DFT results

Calculations on Rb2Li2CaZnSe4 [C222] with r2SCAN meta-GGA yield a static dielectric constant of 9.9.
With optB88-vdW, we obtain for TiIrPtAu [Pmmm] a calculated band gap of 0.00 eV.
Calculations on Pb3Sn2ZnTe6 [C2/m] with MACE-MPA-0 (machine-learned potential) yield a volume of 32.8 Å³ per atom.
Calculations on ScAlN2 [P2/m] with HSE06 hybrid DFT yield a calculated band gap of 1.91 eV.
Calculations on SnGe5N8 [F-43m] with r2SCAN meta-GGA yield a calculated smallest direct gap of 2.249 eV.
With PET-OMAD-S (machine-learned potential), we obtain for AlBN2 [P-4m2] a mean lattice thermal conductivity at 300 K of 119.0 W/(m K), a lattice thermal conductivity across the c axis at 300 K of 137.7 W/(m K), a lattice thermal conductivity along the c axis at 300 K of 81.43 W/(m K) and a mean lattice thermal conductivity at 300 K with a single isotope of each element of 122.1 W/(m K).
Calculations on CaFeOSe [P21] with DFT (PBEsol) yield a volume of 18.0 Å³ per atom.
Calculations on stannite Ag2CdSnSe4 (+3% (110) biaxial strain) with DFT (PBEsol) yield a volume of 28.0 Å³ per atom.